| Formula | Symmetry | Case | Theory | Remark | Result |
|---|---|---|---|---|---|
| Mo₃S₄Se₂ | - | nanosheet | PBE | doubtful | CBM depth below vacuum 3.72 eV |
| InGaAl2N4 | P-42m | +2.25% shear strain between [110] and [001] | PBEsol | - | me* 0.21 mₑ |
| Mg₂GeSnO₆ | Cc | (100) plane strained biaxially by +0.5% | r2SCAN | - | longest Ge–neighbour distance in the first coordination sphere 1.807 Å; (100) out-of-plane strain -0.340 % |
| Zn2HfSnO6 | R3 | +3% shear strain between [0001] and [11-20] | HSE06@PBE | doubtful: the step to a band edge, which was taken from another method's bands, may not hold here | calculated band-gap energy 4.26 eV |
| CoFePdNi₅ | P4/mmm | - | MACE-MPA-0 (machine-learned potential) | - | stiffness matrix element C44 131.2 GPa; Poisson's ratio (Voigt–Reuss–Hill average) 0.291; polycrystalline longitudinal sound velocity 6.100 km s⁻¹; vt (polycrystal) 3.309 km s⁻¹; elastic-constant Debye temperature TD 484.1 K |
| LaScSi₂O₇ | C2 | (010) plane strained biaxially by +2.4% | PBEsol | - | calculated min. direct gap 4.681 eV |
| Sr2NbWO6 | P4/m | - | LDA | - | near-Fermi-level density of states (DOS, window half-width ≈ 0.2 eV) 0.227 states/eV per atom |
| HfMo2IrO8 | C2/m | - | PET-OMat-S (machine-learned potential) | - | average volume per atom 11.9 Å³ per atom |